Calculated properties

Ba2CuAsO in P21/m | r2SCAN+rVV10 | hole mass (along b): 0.18 m_e | hole mass (at 6° from c): 3.0 m_e | hole mass (at 6° from the normal to the bc plane): 4.8 m_e
V2Cr4Ga3N3 in C2/c | r²SCAN | volume: 11.8 Å³ per atom
LuMn2 in Cmcm | r²SCAN | theoretical band gap: 0.00 eV
C28H22N2Nd2O18 in P-1 | r2SCAN+rVV10 | shear modulus: 13.6 GPa | Young's modulus: 35.3 GPa | Poisson ratio: 0.30 | density: 2.27 g/cm³ | hydrostatic bulk modulus: 25.7 GPa | universal anisotropy index: 5.8